Crystal, Symmetry, System, Functional, Result
ordered Hf₀.₅Ti₀.₅NbGe, No. 42, -, DFT-PBEsol, D(E) averaged from about 0.4 eV below to about 0.4 eV above EF 0.546 states/eV per atom
linzhiite (iron disilicide), -, "niobium replacing silicon, 1/16 substitution", DFT-r2SCAN, D(E) averaged from about 0.4 eV below to about 0.4 eV above EF 0.437 states/eV per atom
Ge₂Te₃, -, "aluminum replacing germanium (4-fold site) in a sheet, x_Al = 25%", DFT-HSE06, D(E) averaged from about 0.4 eV below to about 0.4 eV above EF 0.345 states/eV per atom
Ba₂CaMgPt₄Ga₄, No. 12, -, DFT-PBEsol, D(E) averaged from about 0.4 eV below to about 0.4 eV above EF 0.517 states/eV per atom; mixing enthalpy with respect to P3̄m1 BaCaPt₂Ga₂ and P3̄m1 BaMgPt₂Ga₂ 8.745 meV/atom
NbW₃Mo₂, No. 123, "hafnium replacing tungsten (next to 8 W), 1/12 substitution", DFT-r2SCAN, D(E) averaged from about 0.4 eV below to about 0.4 eV above EF 0.428 states/eV per atom
Sc₂Ru₃Ni, No. 166, -, OFR2, D(E) averaged from about 0.4 eV below to about 0.4 eV above EF 0.834 states/eV per atom
Nb₄CoAg₂, No. 65, -, DFT-r2SCAN, D(E) averaged from about 0.4 eV below to about 0.4 eV above EF 0.972 states/eV per atom; mixing enthalpy with respect to P6/mmm Nb₄Co₃ and P6/mmm Nb₄Ag₃ 75.46 meV/atom
Au₃Ag₂Zn₂, No. 12, "magnesium replacing zinc, 1/8 substitution", DFT-PBEsol, D(E) averaged from about 0.4 eV below to about 0.4 eV above EF 0.253 states/eV per atom
Ba₄Pd₃, No. 220, "neutral vacancy on the barium sublattice, supercell of 28 atoms", DFT-HSE06, D(E) averaged from about 0.4 eV below to about 0.4 eV above EF 0.425 states/eV per atom
Pd₂Ag₅, No. 2, "neutral vacancy on the silver sublattice (next to 6 Ag and 6 Pd), supercell of 28 atoms", DFT-PBEsol, D(E) averaged from about 0.4 eV below to about 0.4 eV above EF 0.314 states/eV per atom
LaPdAgSn2, P4/nmm, "neutral H interstitial, 30-atom cell", DFT-r2SCAN, D(E) averaged from about 0.4 eV below to about 0.4 eV above EF 0.382 states/eV per atom
fluorite-type cobalt disilicide, No. 225, "titanium replacing cobalt, 1/8 substitution", DFT (LDA), D(E) averaged from about 0.4 eV below to about 0.4 eV above EF 0.308 states/eV per atom